First-principles data

Au4W (I4/mmm) by r2SCAN -> cell volume per atom 17.0 Å³/atom
RhAgP2O8 (C2/m) by PBEsol+SOC -> magnetic moment per atom 0.03 μB per atom
Ga2PtNiZr8 (P422) by AM05 (remark: doubtful: it includes the strain energy of another functional's geometry) -> ΔEf -0.51 eV/atom
UNaSe4 (R-3m) by LDA -> lowest ω_opt(Γ) (< 0 if imaginary) 47.63 cm⁻¹
C26H12Br4FeO2S12 (C2/c), (001) biaxial strain, ε = +1% by r²SCAN+D3(BJ) -> electronic density of states near the Fermi level (within about 0.4 eV) 0.082 states/eV per atom, near-EF spin polarization -25.88 %, maximum atom-resolved spin moment 3.845 μB
Na2ScH5 (P4/mmm) by N12 -> lowest ω_opt(Γ) (< 0 if imaginary) -452.4 cm⁻¹, ⟨ε∞⟩ 3.310, long-wavelength refractive index n∞ averaged over polarisation directions 1.819
CuCsBr2I (I4/mmm), lattice parameters set to CsAgBr2I values by HSE06 -> computed electronic band gap 0.74 eV
SnNiPtMn (F-43m), external pressure of 4 GPa by WC -> magnetic moment per atom 0.99 μB per atom
Au2Cu2Mg6Ba (Amm2) by TM -> electronic density of states near the Fermi level (within about 0.4 eV) 0.537 states/eV per atom
Mo2TaHfGe2 (P4mm) by PBEsol (remark: doubtful: the cell is unstable against strain in DFT) -> elastic tensor component C11 203.2 GPa, elastic tensor component C12 260.4 GPa, elastic tensor component C13 127.1 GPa, elastic tensor component C33 376.3 GPa, elastic tensor component C44 71.53 GPa
CrFrTe2 (R-3m) by MS2 -> electron band mass 0.31 mₑ
TiPbTeO6 (P-6c2) by PBEsol -> total (electronic + ionic) dielectric constant 25.2
CrF6 (R-3), (11-20) biaxial strain, ε = +1.5% by r²SCANh -> computed electronic band gap 2.71 eV
CdI2-type SnSe2, (10-10) biaxial strain, ε = +0.75% by r²SCAN+rVV10 -> electron band mass 0.33 mₑ [measured: SnSe2 (P-3m1): electron mass 0.4 m_e (single crystal, effective mass, n-type, uncertainty 0.2)]
pseudocubic Si3P4 (P-43m) by HSE06+D3(BJ) -> computed electronic band gap 1.05 eV
S (P21/c), (010) biaxial strain, ε = +1% by rev-vdW-DF2 (remark: doubtful) -> electron band mass 1.61 mₑ
Pt2CoAl4 (P4/mmm) by r2SCAN -> magnetic moment per atom 0.21 μB per atom
Ir4Hg3Si (I4/mmm) by PBEsol -> ΔEf 0.32 eV/atom
Se2I (C2/m) by rev-vdW-DF2 -> bulk modulus B0 21 GPa
AlGaSe3 (Cmc21), uniaxial [001] strain of +1% by rev-vdW-DF2 -> electron band mass 0.13 mₑ
FeCu3 (I4/mmm), on the lattice of FeIr3 by LDA -> electronic density of states near the Fermi level (within about 0.2 eV) 1.091 states/eV per atom, average Fermi velocity 2.471 10⁵ m/s, near-EF spin polarization -70.84 %, maximum atom-resolved spin moment 2.821 μB
LaNaCs2F6 (I4/m), lattice parameters set to Rb2NaLaF6 values by HSE06 -> computed Eg (direct) 9.363 eV
MoP (P63/mmc) by r2SCAN -> electronic density of states near the Fermi level (within about 0.4 eV) 0.410 states/eV per atom, Hill-averaged shear modulus GH 153.6 GPa, polycrystalline Young's modulus (Hill) 375.9 GPa, νH 0.223, longitudinal sound velocity vl (polycrystalline) 7.687 km/s, isotropic aggregate VS 4.589 km/s
ordered Al0.25In0.75S (C2/m), 50% unlike-species pairs, Cm ordering by HSE06 (remark: doubtful: it includes the strain energy of another functional's geometry) -> relative energy vs. Pm ordering -17.16 meV per atom